According to HSE06, Tm (Fm-3m) has a net magnetic moment of 1.0 μB per atom. As measured, Tm (P63/mmc) has a saturation moment per atom of 7.14 μB.

At the r2SCAN+rVV10 level, MgVCo2 (P4/mmm) shows a net magnetic moment of 0.3 μB per atom.

At the HSE03 level, the Ni5Si(001) surface (Pmmn) (9.8 Å thick layer) (remark: doubtful: the cells may be in different spin or electronic states, so their differences needn't come from the stated change) shows a net magnetic moment of 0.6 μB per atom.

According to HSE12, the (10-10) surface of Nb2RuCo3 (P63/mmc) (12.4 Å film) has a net magnetic moment of 1.0 μB per atom.